crystal, symmetry, functional, result
ScPtZn11, C2/m, DFT-r2SCAN, absorption cross section per unit volume of a small sphere in water from 400 to 700 nm 13 μm²/μm³; absorption cross section per unit volume of a small sphere in water from 700 to 1350 nm 4.0 μm²/μm³
CaPt6CuB2, #191, DFT-r2SCAN, lightness (L*) 82; CIELAB a* -1; colour coordinate b* 3; C* 3
ScNb4Ru5, #123, DFT-r2SCAN, second-order elastic constant C11 261 GPa; second-order elastic constant C12 194 GPa; second-order elastic constant C13 202 GPa; second-order elastic constant C33 254 GPa; second-order elastic constant C44 71.3 GPa; second-order elastic constant C66 71.1 GPa
CuFe3(PO4)4, #6, r2SCAN+U shifted to the HSE06 gap, b-axis refractive index at 589 nm 1.83; n(589 nm) at 18° from the a axis 1.92; refractive index at 589 nm at 17° to the c axis 2.49